Computed values

Crystal, Space group, System, Theory, Result
Ga6PAs2Sb3, "Pm, No. 6", -0.75% uniaxial strain along [001], PBE, lattice constant a 5.939 angstrom; unit-cell edge length b 4.205 angstrom; lattice constant c 12.55 angstrom; mass density 5.111 g cm⁻³; mean nearest-neighbour (NN) spacing 2.508 angstrom; minimum first-shell coordination distance d_min of As 2.469 angstrom
Hg2ZnS2Se, "P3m1, No. 156", -3% uniaxial strain along [1-100], PBE, lattice constant a 4.074 angstrom; lattice constant c 10.40 angstrom; mass density 6.628 g cm⁻³; mean nearest-neighbour (NN) spacing 2.497 angstrom; minimum first-shell coordination distance d_min of S 2.433 angstrom; first-shell S bond distance (max.) 2.583 angstrom